Calculated properties

surface reaction Ni(CH2CHCH2)(ads) + O(ads) → Ni(ads) + CH2CHCH2O(ads) on Ni(111); r2SCAN+rVV10//rev-vdW-DF2 (remark: this method puts whole depositions too far uphill); reaction energy at infinite separation of the adsorbed species: 0.54 eV
reaction Ir(MeCp)* → Ir(cyclo[C(CH2)CHCHCHCH])* + H* on Ir(100); optB88-vdW//rev-vdW-DF2 (remark: this method puts whole depositions too far uphill; an adsorbate's ring lies on the surface, and has nearly left its metal); reaction energy at infinite separation of the adsorbed species: -0.38 eV
Ti(0001) with a terrace Br coverage of 0.8 nm⁻², etch step *Ti + *Br → TiBr(g) (the Ti is an adatom, and takes Br from the terrace), 1.19 nm² supercell; RPBE//r2SCAN+rVV10 (remark: not checked against measurements; its electronic state is in doubt; r2SCAN+rVV10's magnetism here may be an artefact; the open-shell product is less sure); net reaction energy after product desorption: 3.99 eV; ΔE_des of the gaseous product: 3.99 eV
otherwise clean Si0.5Ge0.5(001)(2×1) of an unrelaxed epilayer lattice-locked to silicon, −2.0% biaxial strain, reaction NH* → N* + H* (decomposition of an adsorbed fragment; the group's H moves to a surface Ge atom that is bonded to its site) bridging neighbouring atoms of two dimers in one row (Si and Si), 2.36 nm² supercell; HSE06-D3(BJ)//r2SCAN+rVV10 (remark: not checked against measurements; one random arrangement of the alloy; the surface rearranged as it relaxed); reaction energy (ΔE_rxn): 0.74 eV; reaction energy for forming the product at the most favorable site found: 0.58 eV
surface step CH3C(CH2)O* + O* → CH3C(CH)O* + OH* on the (110) face of tungsten; RPBE//rev-vdW-DF2 (remark: not checked against measurements); reaction energy at infinite separation of the adsorbed species: 0.74 eV
hydroxylated (0001) slab of hexagonal La2O3 bearing 10.0 OH per square nanometer of surface, reaction OH* + H2S → SH* + H2O (surface group's replacement), 1.20 nm² supercell; rev-vdW-DF2//r2SCAN+rVV10 (remark: not checked against measurements; the product isn't quite the equation's); overall reaction energy, from separated reactants to separated products: -0.23 eV; energy of reaction from isolated reactants to adsorbed products, before any product desorbs: -0.59 eV; energy of desorption of the gaseous product: 0.36 eV
AlCl2I* → AlClI* + Cl* step on the (001) face of Al/Cu-terminated η2-CuAl, indexed with b < c < a; optB88-vdW//rev-vdW-DF2 (remark: this method puts whole depositions too far uphill); reaction energy at infinite separation of the adsorbed species: 0.08 eV
otherwise adsorbate-free Ge(001)-(2×1), reaction F* + H* → HF(g) (recombinative desorption) at the two atoms of one dimer (Ge-F and Sn-H), 2.56 nm² supercell; rev-vdW-DF2//r2SCAN+rVV10 (remark: not checked against measurements); reaction energy including product desorption: 0.88 eV; E_rxn, adsorbed final state, no desorption: 0.72 eV; energy of desorption of the gaseous product: 0.16 eV